1. polar orthorhombic (Pca21) HfO2 with Ce on 6.25% of the cation sites, (001) film at +3% biaxial strain, one quasi-random Hf30Ce2O64 cell, single domain, axis 1 the long one and 3 along the polarization as counted from fluorite: PBEsol (remark: not checked against measurements) piezoelectric constant d33,f of a clamped film (along its normal) -7.95 pm/V
2. polar o-ZrO$_2$ with 6.25% of the cations replaced by Ce, (001) film, +3% biaxial strain, Zr$_{30}$Ce$_2$O$_{64}$ SQS cell, single domain, axis 1 = long axis, axis 3 ∥ P (fluorite reference): r2SCAN (remark: not checked against measurements) piezoelectric constant d33,f of a clamped film (along its normal) -8.45 pm/V
3. ZrO$_2$ (polar orthorhombic Pca2₁) doped with Mg on 3.12% of the cation sublattice and charge-balanced by vacancies on 1.56% of O sites, (111) film, 0% biaxial strain, Zr$_{31}$MgO$_{63}$ SQS cell, single domain, axis 1 = long axis, axis 3 ∥ P (fluorite reference): PBEsol (remark: not checked against measurements) piezoelectric constant d33,f of a clamped film (along its normal) -1.88 pm/V
4. Hf$_{0.5}$Zr$_{0.5}$O$_2$ (polar orthorhombic Pca2₁) doped with Ba on 3.12% of the cation sublattice and charge-balanced by vacancies on 1.56% of O sites, (111) film, 0% biaxial strain, Zr$_{16}$Hf$_{15}$BaO$_{63}$ SQS cell, single domain, axis 1 = long axis, axis 3 ∥ P (fluorite reference): LDA (remark: not checked against measurements) piezoelectric constant d33,f of a clamped film (along its normal) -2.26 pm/V